With optB88-vdW//rev-vdW-DF2, we obtain for the elementary step Ta(CH3)3Cl2(ads) + H(ads) → Ta(CH3)3Cl(ads) + HCl(ads) on the Al-terminated (110) surface of Al3Ta (remark: the same calculation in rev-vdW-DF2 missed its lab check; an adsorbed state has a lower form, perhaps behind a barrier; only an estimate, as no saddle converged) an activation energy relative to the separately adsorbed reactants of 0.63 eV.

With HSE06 + Boltzmann transport with a constant mean free path, we obtain for PbAgLi2 (#216) (r²SCAN geometry) (remark: the same calculation in r2SCAN missed its lab check) an effective carrier density derived from the magnitude of the averaged Hall coefficient at 295 K of 2.62 ×10²² cm⁻³ and a Hall mobility at 295 K normalized to a 1 nm mean free path of 1.85 cm²/(V s).

With r2SCAN+rVV10, we obtain for the etch reaction MgF2(s) + HCOOH(g) → MgF(HCOO)(g) + HF(g) of bulk crystalline MgF2 (P42/mnm) a ΔE_overall per atom removed of 3.92 eV.

With LAK on r2SCAN geometries, we obtain for an O atom (bonded to 1 In and 3 Zn; 3.93 Å from the defect) at an O vacancy (charge +2; the missing O was bonded to 4 Zn; nearest metals Zn at 2.1 Å, Zn at 2.5 Å, Zn at 2.6 Å, Zn at 2.7 Å and Zn at 3.7 Å) in a-InZnO (In:Zn = 1:5) (remark: such values missed their lab check; a learned potential made the glass; includes a lasting rearrangement of the glass) a ¹⁷O C_Q of 5.19 MHz.

Calculations on the (-5 -3 -2)//(1 -3 6) asymmetric boundary (81°) in MnP-structured RhSi with r²SCAN (remark: not checked against measurements) yield an interfacial energy of the grain boundary of 1.31 J m-2.

Calculations on an O atom (bonded to 2 In and 1 Ga; 3.09 Å from the defect) at an O vacancy (charge 0; the missing O was bonded to 2 In and 1 Ga; nearest metals In at 2.4 Å, In at 2.5 Å, Ga at 3.1 Å, Ga at 3.4 Å and In at 3.5 Å) in underdense amorphous InGaZnO4 of density 5.24 g/cm³ with r²SCAN (remark: not checked against measurements; a learned potential made the glass; with the core hole its sign may differ) yield an initial-state O 1s binding energy relative to the average for oxygen in the defect-free film of -0.12 eV and an O 1s binding energy shift without final-state effects, relative to the same atom in the absence of the defect of 0.29 eV.

With r2SCAN+rVV10, we obtain for a shorted capacitor of tetragonal (P4mm) BaTiO3 (001) between Co-ended CoAl(001) electrodes (17 cation planes thick, ending in TiO2, CsCl-type CoAl strained to fit the film, abrupt single-domain model, at the interface that the polarization points away from) (remark: not checked against measurements) a 2D density of Ti(film)···Al(electrode) close contacts of 6.4 per nm², a shortest Ti(film)–Al(electrode) distance of 3.28 Å and an average Ti(film)–Al(electrode) contact distance of 3.28 Å.

With LAK on r2SCAN geometries, we obtain for a Zn atom (bonded to 4 O at 1.91 to 2.06 Å) in amorphous In-Zn oxide (In:Zn = 1:3) (defect-free, quenched sample 1) (remark: such values missed their lab check; a learned potential made the glass) a nuclear quadrupole coupling constant C_Q of ⁶⁷Zn of -21.9 MHz.

Calculations on the gas-phase oxidative addition RhCp(CO) + SiH4 → RhH(SiH3)Cp(CO) with collision theory for hard spheres 5 Å across (remark: not checked against measurements; no saddle was found, and the real rate may be far lower; may be far slower at low pressure) yield an upper-bound log₁₀[k∞(100 °C)/(cm³ molec⁻¹ s⁻¹)] of -9.4, an upper-bound log₁₀[k∞(200 °C)/(cm³ molec⁻¹ s⁻¹)] of -9.3, an upper-bound log₁₀[k∞(300 °C)/(cm³ molec⁻¹ s⁻¹)] of -9.3 and an upper-bound log₁₀[k∞(400 °C)/(cm³ molec⁻¹ s⁻¹)] of -9.2.

Calculations on the reaction [C2H3O2]* + Ru(EtCp)(NC4H4) → EtCp* + [C2H3O2]Ru(NC4H4) (Ru(EtCp)(NC4H4) = (ethylcyclopentadienyl)(pyrrolyl)ruthenium) at a full inhibitor layer of acetic acid (bound by AcOH + NH2* → C2H3O2* + NH3; 4.3 per nm²) on a-Si3N4 slab terminated by NH2 (4.3 nm⁻²) and NH (4.3 nm⁻²) (1.16 nm² surface unit cell) with optB88-vdW//r2SCAN+rVV10 (remark: not checked against measurements; from a constrained structure, not a true saddle; its edge-sharing tetrahedra may be unusually reactive; one patch of a glass that a learned potential made; the slab has a lower form) yield a TS energy relative to separated reactants of 4.42 eV and a surface reaction barrier starting from the adsorbed state of 5.47 eV.

With r2SCAN+rVV10, we obtain for S substituting for Si at the coincidence interface of B20 CoSi(001) with two sheets of graphene (1 solute atom/0.77 nm², supercell matching 4:15 surface cells, rotation θ = 15°, ε(graphene) = 0.8%, -3%) (remark: not checked against measurements; an idealized interface, with no sites tried inside the graphene; may not be fully relaxed; the host has moments that may be an artifact; the interface was relaxed in a higher electronic state) a solute segregation energy to the energetically preferred site from a substitutional site in bulk CoSi (negative if bound) of -2.37 eV.

With r2SCAN+rVV10//rev-vdW-DF2, we obtain for the elementary step SiCl4* + * → SiCl3* + Cl* on tetragonal MoSi2(112) with Si termination (remark: the same calculation in rev-vdW-DF2 missed its lab check) an activation energy from the adsorbed reactant of 0.95 eV and an ETS relative to the gas-phase reactant of 0.53 eV.